formula; system; theory; shortest Y–OH bond length [Å]; greatest yttrium–oxygen distance to coordinated OH⁻ [Å]; min. Y–water bond length [Å]; maximum Y–O distance to coordinated water [Å]
aqueous [Y(OH)3(H2O)4]; capped octahedral, singlet; B3LYP-D4/C-PCM with no outer waters; 2.193; 2.251; 2.476; 2.614